DFT results

[r²SCAN] Mg2Cu7Al12 in No. 174: small-sphere absorption in water over the 400–700 nm range = 7.6 μm²/μm³, small-sphere absorption in water over the 700–1350 nm range = 2.4 μm²/μm³
[r²SCAN] BaCu(PO4)Cl in No. 19: elastic constant C44 = 42.5 GPa, elastic constant C55 = 29.3 GPa, elastic constant C66 = 36.4 GPa
[r2SCAN+rVV10] AgAuTe2Se2 in P2/c: elastic constant C11 = 64.0 GPa, elastic constant C12 = 29.5 GPa, elastic constant C13 = 34.5 GPa, elastic constant C22 = 46.0 GPa, elastic constant C23 = 27.3 GPa, elastic constant C33 = 87.0 GPa
[r²SCAN] Ti3GaC in No. 12: theoretical Eg = 0.00 eV
[r2SCAN+rVV10] Cs2PoSe in No. 62: mean net atomic charge of Cs from Bader analysis = 0.74 e, mean net atomic charge of Po from Bader analysis = -0.46 e, mean net atomic charge of Se from Bader analysis = -1.03 e
[r2SCAN shifted to the HSE06 gap] AgPdF3 in No. 11: static index of refraction (electronic only) = 2.00, ion-clamped dielectric constant = 4.01, refractive index at a wavelength of 589 nm = 2.11, long-wavelength refractive-index anisotropy = 0.172, optical birefringence at 589 nm = 0.221, absorption threshold for vertical transitions at α = 1 μm⁻¹ = 2.74 eV
[r2SCAN+rVV10] Pd3P2Se6S2 in No. 164: mean net atomic charge of Pd from Bader analysis = 0.22 e, mean net atomic charge of P from Bader analysis = 1.13 e, mean net atomic charge of Se from Bader analysis = -0.18 e, mean net atomic charge of S from Bader analysis = -0.92 e
[r²SCAN] V2WCr in No. 225: CIE 1976 lightness = 81, a* value = -1, b* value = 1, chroma C* = 1